Simulation summary

Within PBEsol, Y$_2$ZnGeN$_4$ (space group I$\bar{4}$) is found to have an electron effective mass of 0.41 m_e.
Within r2SCAN, K3InBr4 (space group I4/mmm) is found to have a hole effective mass m$_h$* harmonically averaged over directions of 0.428 m_e.